{"compound": "PbSn3O8", "space_group": "P3221, no. 154", "method": "r2SCAN meta-GGA", "remark": "or more", "effective hole mass m_h* along the direction of largest mass [m₀]": 50}
{"compound": "Ti2Sn3", "space_group": "Cmce, no. 64", "method": "r²SCAN+rVV10", "mass per unit volume [g cm⁻³]": 7.25, "energy above the convex hull of competing phases [meV/atom]": -29, "cohesive energy per atom [eV per atom]": 4.40, "N(E_F) [per eV per atom]": 0.39}
{"compound": "BaRh6Si4", "space_group": "P-6m2", "method": "linear response in r²SCAN", "electron-phonon coupling constant λ": 0.24}
{"compound": "Mg2NiTa2O8", "space_group": "C2/m, no. 12", "system": "temperature: 300, grain: 50", "method": "Boltzmann equation in r²SCAN", "mean relative spectral width of the phonon modes at room temperature from Boltzmann transport theory at the r²SCAN level [%]": 2.54, "off-diagonal fraction κ_OD/κ_L at room temperature (BTE, r2SCAN) [%]": 4.45}
{"compound": "MgCrO4", "space_group": "Cmcm", "method": "HSE06 hybrid DFT", "calculated minimum vertical gap between the valence and conduction bands [eV]": 3.86}
{"compound": "Cu2CdSiSe3S", "space_group": "Cm, no. 8", "method": "r²SCAN+rVV10", "net magnetic moment μ [μB per atom]": 0.00}
{"compound": "Ge3Te2Se (10-10) surface", "space_group": "P-3m1, no. 164", "method": "r²SCAN+rVV10", "E_surf [J m⁻²]": 0.40}
{"compound": "MnIn2F6", "space_group": "P-1, no. 2", "method": "HSE06+D3", "remark": "the magnetic order is undecided", "net magnetic moment μ [μB per atom]": 0.00}
{"compound": "B2 YRh", "space_group": "Pm-3m", "method": "r²SCAN+rVV10", "a-axis plasma energy ħω_p [eV]": 4.55, "ω_p,b [eV]": 4.55, "unscreened plasma frequency along c [eV]": 4.55, "max. eigenvalue of the ω_p tensor [eV]": 4.55}
{"compound": "PbNiO3", "space_group": "R3c", "method": "r2SCAN meta-GGA", "mass per unit volume [g cm⁻³]": 8.92, "energy above the convex hull of competing phases [meV/atom]": 11, "cohesive energy per atom [eV per atom]": 4.28, "N(E_F) [per eV per atom]": 0.08}
{"compound": "Ba2Ga3Sn (10-13) surface", "space_group": "P3m1, no. 156", "method": "r2SCAN meta-GGA", "E_surf [J m⁻²]": 0.72}
{"compound": "Pb2TeO5", "space_group": "C2/c, no. 15", "method": "DD-r²SCANH with spin-orbit coupling", "energy by which the lowest direct gap exceeds the band gap with the DD-r2SCANH functional [eV]": 0.28}